First-principles data

hybrid DFT (HSE06) gives LiPd2Sn in Fm-3m a calculated VBM–CBM gap of 0.0 eV.
M06-2X predicts that AlGaP₃Tl in P3m1 (lattice parameters set to InGaAlP₃ values) has a calculated VBM–CBM gap of 3.7 eV.
rigid-ion Morse (force field) gives NiO₃Zr in R3̄ (+1.5% (101̄0) biaxial strain) a lowest zone-center optical phonon frequency (negative if imaginary) of 136.2 1/cm.
hybrid DFT (HSE06) gives TaAgCu4 in F-43m a Poisson's ratio (Hill) of 0.294, a polycrystalline longitudinal sound velocity of 4.821 km s⁻¹, a polycrystalline transverse sound velocity of 2.605 km s⁻¹ and a θD from the mean sound velocity of 364.1 K.
HISS gives Mg6S2Te3Se in P1 a calculated VBM–CBM gap of 3.5 eV.
PBEsol+SOC predicts that Fe₅Hf in F4̄3m has a net magnetic moment μ of 1.8 μB/atom.
DFT (PBEsol) predicts that Sr2ZnS2F2 in P-4m2 has a static εr of 11.
DFT (PBEsol) gives ordered CuGa₀.₅Al₀.₅Se₁.₅S₀.₅ in P1 (remark: doubtful) a direction-averaged optical dielectric constant of 9.380 and a zero-frequency electronic refractive index (directional average) of 3.063.
DFT (LDA) predicts that ordered Zr₀.₅Ti₀.₅S₂ in Imma (remark: doubtful: the cell and its end members may not have kept one structure) has an enthalpy of mixing ΔH_mix from the Fd3̄m end members TiS₂ and ZrS₂ of 13.98 meV/atom.
DFT (LDA) predicts that ordered AlP₀.₂₅As₀.₇₅ in P4̄m2 (remark: doubtful: it includes the strain energy of another functional's geometry) has a ΔHf of -0.5 eV per atom.
SevenNet-0 (machine-learned potential) predicts that AgBr₆NaSn₂ in R3 has a volume of 34 Å3/atom.
DFT (LDA) gives AgAuCs₂Te₂ in P6̄m2 (+1% [0001] uniaxial strain, lateral dimensions fixed) a calculated VBM–CBM gap of 0.0 eV.
hybrid DFT (HSE06) predicts that CNTi₂V₂ in Pm has a calculated VBM–CBM gap of 0.0 eV.
DFT (r2SCAN) gives Al₃BN₂P₂ in Pm a ΔHf of -0.8 eV per atom.
hybrid DFT (HSE06) predicts that Cr₄NbZr in F4̄3m has a near-Fermi-level density of states (DOS, window half-width ≈ 0.2 eV) of 0.400 states/eV per atom.
DFT (r2SCAN) predicts that CoIn₂Ni₂ in P3m1 (remark: doubtful; without LO-TO splitting) has an ω_max(Γ) of 244 1/cm.
DFT (LDA) gives MgZnO2 in R-3m (+0.8% uniaxial strain along [0001]) a volume of 9 Å3/atom.
HISS predicts that HfFeIrIn in F-43m has a volume of 16 Å3/atom.
DFT (PBEsol) predicts that scheelite-type BaO₄W (+2% (001) biaxial strain) has a volume of 17 Å3/atom.
DFT (PBEsol) predicts that AgCuZr₂ in P4/mmm (remark: without LO-TO splitting) has an ω_max(Γ) of 192 1/cm.
PET-OMat-S (machine-learned potential) gives C₃Ge₅ in Cm (+2% (001) biaxial strain) a strain energy per atom of 7.402 meV/atom and a mean in-plane normal stress in the tension-positive convention of 3.994 GPa.
hybrid DFT (HSE06) gives Ba₃O₄Pt in I4/mmm a calculated min. direct gap of 3.024 eV.
hybrid DFT (HSE06) predicts that CoRu₂ in C2/c (remark: doubtful: the cell isn't fully relaxed) has a ΔHf of 0.1 eV per atom.
hybrid DFT (HSE06) gives AlBiGaSb in Cc (remark: doubtful: it includes the strain energy of another functional's geometry) an enthalpy of mixing ΔH_mix from the I4̄2d end members GaAlBi₂ and GaAlSb₂ of 5.212 meV/atom.